Calculated properties

[r2SCAN+rVV10] cluster of 4 In atoms on a single layer of 1T-SnS2, minimum-energy piled-up or vertical arrangement: shortest In-In distance within the cluster = 3.16 Å, shortest distance to a surface S atom = 2.66 Å, net Bader charge on the cluster = 2.17 e, net Hirshfeld spin moment on the cluster = 0.0 μB, adhesion energy against the free cluster frozen in this shape (positive if bound) = 4.11 eV
[r2SCAN+rVV10] In_2/4H-SiC(0001) with each topmost Si atom capped by one H, most stable of the structures adsorbed flat: shortest In-In distance within the cluster = 3.01 Å, shortest distance to a surface H atom = 2.37 Å, net Bader charge on the cluster = 0.11 e, net Hirshfeld spin moment on the cluster = 1.8 μB, adhesion energy against the free cluster frozen in this shape (positive if bound) = 0.52 eV